Al$_{2}$O$_{3}$/Al$_{0.25}$Ga$_{0.75}$N(0001), Al atom (bonded to 5 O at 1.81 to 1.98 Å and 1 F at 2.10 Å; bonded to the added F; 1.8 Å into the amorphous Al2O3 from the interface at the Ga face (0001) of Al0.25Ga0.75N) at an O vacancy with added F (charge +1; 0.8 Å into the amorphous Al2O3 from the interface at the Ga face (0001) of Al0.25Ga0.75N) in a stack
functional: HSE06
remark: one small model of the interface; the glass has partly ordered
aluminum partial atomic charge (IAO scheme, ground state): 1.32 e

all-amorphous Al$_{2}$O$_{3}$-on-In$_{3}$GaZn$_{2}$O$_{8}$ stack, Al atom (bonded to 5 O at 1.75 to 1.91 Å; 2.3 Å from the defect's centre; 5.3 Å into the amorphous Al2O3 from the interface) at interstitial H (charge +1; 3.6 Å into the amorphous Al2O3 from the interface) in a stack
functional: HSE06
remark: one small model of the interface; includes a wider rearrangement of the stack
aluminum partial atomic charge (IAO scheme, ground state): 1.34 e